Q: What does DFT (r2SCAN) give for Zr4CN3 in Cmmm, #65?
A: The cell volume per atom is 12.3 A^3/atom.